Task: estimate the r²SCAN with spin–orbit coupling result for conduction-band electrons in bismuth titanium oxide (Bi2TiO5) in Cmc21.
Answer: thermopower S with 1e+18 carriers/cm³ at 300 K -453 uV/K, thermopower S with 1e+19 carriers/cm³ at 300 K -260 uV/K, thermopower S with 1e+20 carriers/cm³ at 300 K -102 uV/K and thermopower S with 1e+21 carriers/cm³ at 300 K -19 uV/K

Q: What does r²SCAN with spin–orbit coupling give for holes in Cu2WSe4 (copper tungsten selenide) in P-42m (remark: The undoped crystal's own electrons and holes change the coefficient by 10 μV/K or more up to 10¹⁸ per cm³ at 900 K, and the second set's often at heavier doping and lower temperature too. Those values hang on the gap, and on giving electrons and holes the same relaxation time. r2SCAN usually makes a gap too narrow. HSE06 gives these bands a gap of 1.59 eV)?
A: The thermopower S with 1e+18 carriers/cm³ at 300 K is 589 uV/K, the thermopower S with 1e+19 carriers/cm³ at 300 K is 392 uV/K, the thermopower S with 1e+20 carriers/cm³ at 300 K is 208 uV/K and the thermopower S with 1e+21 carriers/cm³ at 300 K is 75 uV/K.

Q: What does r²SCAN with spin–orbit coupling give for conduction-band electrons in Ruddlesden-Popper Ba4Zr3S10 in I4/mmm (remark: The undoped crystal's own electrons and holes change the coefficient by 10 μV/K or more up to 10¹⁸ per cm³ at 900 K, and the second set's often at heavier doping and lower temperature too. Those values hang on the gap, and on giving electrons and holes the same relaxation time. r2SCAN usually makes a gap too narrow. HSE06 gives these bands a gap of 1.18 eV)?
A: The thermopower S with 1e+18 carriers/cm³ at 300 K is -440 uV/K, the thermopower S with 1e+19 carriers/cm³ at 300 K is -243 uV/K and the thermopower S with 1e+20 carriers/cm³ at 300 K is -66 uV/K.

Q: What does HSE06 with spin–orbit coupling give for conduction-band electrons in Y4O4S3 in Amm2?
A: The thermopower S with 1e+18 carriers/cm³ at 300 K is -488 uV/K, the thermopower S with 1e+19 carriers/cm³ at 300 K is -295 uV/K, the thermopower S with 1e+20 carriers/cm³ at 300 K is -134 uV/K and the thermopower S with 1e+21 carriers/cm³ at 300 K is -34 uV/K.

Q: What does HSE06 with spin–orbit coupling give for conduction-band electrons in bismuth tantalum oxide (Bi3TaO7) in C2221?
A: The thermopower S with 1e+18 carriers/cm³ at 300 K is -637 uV/K, the thermopower S with 1e+19 carriers/cm³ at 300 K is -440 uV/K, the thermopower S with 1e+20 carriers/cm³ at 300 K is -250 uV/K and the thermopower S with 1e+21 carriers/cm³ at 300 K is -84 uV/K.

Q: What does HSE06 with spin–orbit coupling give for holes in RbAu(SeO4)2 in C2/m (remark: The holes are so heavy that they may hop rather than move in bands, which the calculation assumes)?
A: The thermopower S with 1e+18 carriers/cm³ at 300 K is 762 uV/K, the thermopower S with 1e+19 carriers/cm³ at 300 K is 564 uV/K, the thermopower S with 1e+20 carriers/cm³ at 300 K is 365 uV/K and the thermopower S with 1e+21 carriers/cm³ at 300 K is 164 uV/K.

Q: What does HSE06 with spin–orbit coupling give for holes in Ag2HgGeSe3S in Cm?
A: The thermopower S with 1e+18 carriers/cm³ at 300 K is 457 uV/K, the thermopower S with 1e+19 carriers/cm³ at 300 K is 268 uV/K, the thermopower S with 1e+20 carriers/cm³ at 300 K is 129 uV/K and the thermopower S with 1e+21 carriers/cm³ at 300 K is 72 uV/K.

Q: What does r²SCAN with spin–orbit coupling give for holes in CaGa2Se2S2 in Cccm?
A: The thermopower S with 1e+18 carriers/cm³ at 300 K is 536 uV/K, the thermopower S with 1e+19 carriers/cm³ at 300 K is 340 uV/K, the thermopower S with 1e+20 carriers/cm³ at 300 K is 159 uV/K and the thermopower S with 1e+21 carriers/cm³ at 300 K is 45 uV/K.

Task: estimate the HSE06 with spin–orbit coupling result for holes in cubic perovskite rubidium calcium hydride.
Answer: thermopower S with 1e+18 carriers/cm³ at 300 K 774 uV/K, thermopower S with 1e+19 carriers/cm³ at 300 K 576 uV/K, thermopower S with 1e+20 carriers/cm³ at 300 K 379 uV/K and thermopower S with 1e+21 carriers/cm³ at 300 K 193 uV/K

Task: estimate the HSE06 with spin–orbit coupling result for holes in chalcopyrite cadmium tin phosphide in I-42d.
Answer: thermopower S with 1e+18 carriers/cm³ at 300 K 441 uV/K, thermopower S with 1e+19 carriers/cm³ at 300 K 262 uV/K, thermopower S with 1e+20 carriers/cm³ at 300 K 131 uV/K and thermopower S with 1e+21 carriers/cm³ at 300 K 45 uV/K

Task: estimate the r²SCAN with spin–orbit coupling result for conduction-band electrons in defect chalcopyrite zinc gallium telluride in I-4.
Answer: thermopower S with 1e+18 carriers/cm³ at 300 K -424 uV/K, thermopower S with 1e+19 carriers/cm³ at 300 K -243 uV/K, thermopower S with 1e+20 carriers/cm³ at 300 K -115 uV/K and thermopower S with 1e+21 carriers/cm³ at 300 K -43 uV/K

Task: estimate the r²SCAN with spin–orbit coupling result for conduction-band electrons in Ca2BN2F in Pnma.
Answer: thermopower S with 1e+18 carriers/cm³ at 300 K -560 uV/K, thermopower S with 1e+19 carriers/cm³ at 300 K -363 uV/K, thermopower S with 1e+20 carriers/cm³ at 300 K -177 uV/K and thermopower S with 1e+21 carriers/cm³ at 300 K -53 uV/K

Q: What does HSE06 with spin–orbit coupling give for conduction-band electrons in barium magnesium hafnium oxide (BaMg2Hf2O7) in I4/mmm?
A: The thermopower S with 1e+18 carriers/cm³ at 300 K is -522 uV/K, the thermopower S with 1e+19 carriers/cm³ at 300 K is -325 uV/K, the thermopower S with 1e+20 carriers/cm³ at 300 K is -143 uV/K and the thermopower S with 1e+21 carriers/cm³ at 300 K is -36 uV/K.

Task: estimate the HSE06 with spin–orbit coupling result for conduction-band electrons in TlBS2 in R-3m.
Answer: thermopower S with 1e+18 carriers/cm³ at 300 K -583 uV/K, thermopower S with 1e+19 carriers/cm³ at 300 K -385 uV/K, thermopower S with 1e+20 carriers/cm³ at 300 K -190 uV/K and thermopower S with 1e+21 carriers/cm³ at 300 K -23 uV/K

Task: estimate the HSE06 with spin–orbit coupling result for electrons in Mg2SnF6 in P-31m.
Answer: thermopower S with 1e+18 carriers/cm³ at 300 K -497 uV/K, thermopower S with 1e+19 carriers/cm³ at 300 K -307 uV/K, thermopower S with 1e+20 carriers/cm³ at 300 K -170 uV/K and thermopower S with 1e+21 carriers/cm³ at 300 K -71 uV/K

Task: estimate the r²SCAN with spin–orbit coupling result for conduction-band electrons in Bi2GeSe4 in R3m (remark: The undoped crystal's own electrons and holes change the coefficient by 10 μV/K or more up to 10¹⁹ per cm³ at 300 K, up to 10²⁰ at 600 K and up to 10²⁰ at 900 K, and the second set's often at heavier doping and lower temperature too. Those values, of which some even have their sign reversed, hang on the overlap, and on giving electrons and holes the same relaxation time. r2SCAN can close a real gap. HSE06 gives these bands a gap of 0.03 eV).
Answer: thermopower S with 1e+18 carriers/cm³ at 300 K 36 uV/K, thermopower S with 1e+19 carriers/cm³ at 300 K -6 uV/K, thermopower S with 1e+20 carriers/cm³ at 300 K -75 uV/K and thermopower S with 1e+21 carriers/cm³ at 300 K -45 uV/K